Crystal; Symmetry; Functional; Energy of mixing from SrCaSn and SrCaSi in the P-62m structure [meV/atom]
Sr6Ca6SnSi5; P-6; DFT (r2SCAN); 5.960